Computed values

ZnInGaO4 in R3m, La on In's site, ordered model, neutral
functional: PBEsol
remark: its small supercell probably lowers the symmetry
minimum principal value of the onsite force-constant tensor Φii of the lanthanum atom: 7.7 eV/Å²
intermediate principal on-site spring constant k_mid of lanthanum: 16.7 eV/Å²
on-site force constant of La along the stiffest direction: 16.7 eV/Å²

α-cristobalite SiO2(101) with 4.9 single silanols per nm², C atom (bonded to H and 2 C; one of 4 alike) of intact adsorbed ScCp3, coverage 0.61 per nm²
functional: PBEsol ΔSCF on r²SCAN+rVV10 geometries
remark: not checked against measurements; partly dissociated, with a bond stretched by over 18%
core-level C 1s binding-energy shift (relative to C bonded to H, 2 C and Sc in gaseous ScCp3): -1.19 eV

HfO2 (amorphous, bare surface), MoO2Cl2 adsorbed, A = 1.19 nm² per cell
functional: r²SCAN+rVV10
remark: one patch of a glass that a learned potential made
adsorption energy for molecular (undissociated) adsorption, negative if favorable: -3.08 eV

asymmetric 19.1° tilt grain boundary about [0001], (2 -3 1 0)/(1 -1 0 0) in hcp Ru
functional: RPBE
remark: not checked against measurements
grain boundary energy per unit area: 1.84 J/m^2

H-covered Si(110), reaction PH3(g) + H* → PH2* + H2(g) (exchange with a surface group; the two bonds swap partners) at a surface Si atom, 1.25 nm² cell
functional: r²SCAN+rVV10
ZPE correction to the activation barrier, relative to the adsorbed state: -0.08 eV
zero-point vibrational contribution to the energy of the activated complex, relative to the separated reactants: -0.05 eV
ΔE_ZPE of adsorption, prior to reaction: 0.03 eV
ΔE_ZPE of the overall reaction, from separated reactants to separated products: -0.10 eV